Calculated properties

crystal	space group	functional	result
Fe7Ni2	Fmmm	DFT (r2SCAN)	calculated density 8.11 g/cm3; formation energy ΔE_cp relative to the most competing phases 16 meV atom⁻¹; cohesive energy (E_coh) 4.71 eV/atom; total density of states (TDOS) at E_F 0.70 per eV per atom
Sc3Al	P63/mmc	vdW-DF-cx	calculated density 3.19 g/cm3; formation energy ΔE_cp relative to the most competing phases -12 meV atom⁻¹; total density of states (TDOS) at E_F 1.49 per eV per atom